DFT results

Calculations on Ga3AlP2Sb2 (P3m1) with PET-OMat-S (machine-learned potential) yield a formation enthalpy of -0.21 eV/atom.
Calculations on Sr2Ca4TeSe5 (C2) with DD-r2SCANH yield a theoretical energy gap of 3.48 eV.
Calculations on Sr2PbO4 (P21/m) (at 4 GPa) with G0W0+BSE yield a lowest direct exciton binding energy of 0.774 eV and an energy of the first bright exciton of 2.549 eV.
With AM05, we obtain for Nb2Pt (I4/mcm) a formation enthalpy of -0.39 eV/atom.
Calculations on La2Pt4ZnAg3 (C222) (under biaxial strain of +2% in the (100) plane) with DFT (PBEsol) yield a lowest optical-branch frequency at the BZ center (negative for an imaginary mode) of 36.42 cm-1.
With LAK, we obtain for AuLiCu2 (P4/mmm) a cell volume per atom of 14.0 Å3/atom.
Calculations on Hf3TeSe5 (P31m) with r2SCAN meta-GGA (remark: doubtful: it includes the strain energy of another functional's geometry) yield a formation enthalpy of -1.46 eV/atom.
Calculations on PtNiSi (P4/nmm) with PET-OMat-S (machine-learned potential) yield a cell volume per atom of 12.9 Å3/atom.
With HSE06 hybrid DFT, we obtain for Na2PbGeSe4 (Cm) a lattice parameter a of 7.608 Å, a b lattice parameter of 10.38 Å, a lattice constant c of 6.265 Å, a density of 5.185 g/cm^3, an average nearest-neighbor distance ⟨dNN⟩ of 2.590 Å and an angle between the a and c axes of the conventional cell of 123.8 deg.
Calculations on Ba3Lu2O7 (I4/mmm) with SG4 yield a cell volume per atom of 16.5 Å3/atom.
With DD-RSH-CAM, we obtain for RbAlGeBr6 (P312) a theoretical energy gap of 5.22 eV.
Calculations on Rb2NaZrOF5 (I4mm) with SevenNet-l3i5 (machine-learned potential) yield a formation enthalpy of -3.13 eV/atom.
Calculations on W2SiGe (P2/m) with r2SCAN meta-GGA yield a cell volume per atom of 14.9 Å3/atom.
With PET-OMat-S (machine-learned potential), we obtain for L1₂-ordered Pt3Ag (uniaxially strained by -1.6% along [001]) a total energy per atom referenced to zero strain of 1.142 meV atom⁻¹ and a uniaxial stress (tension positive) of -1.392 GPa.
Calculations on Cs2RbRhCl6 (Fm-3m) with DFT (PBEsol) yield an electron band mass of 0.78 mₑ.
With DD-RSH-CAM, we obtain for Cs3RbBr4 (Cmmm) (uniaxially strained by +1% along [001]) a theoretical minimum direct band gap of 7.586 eV.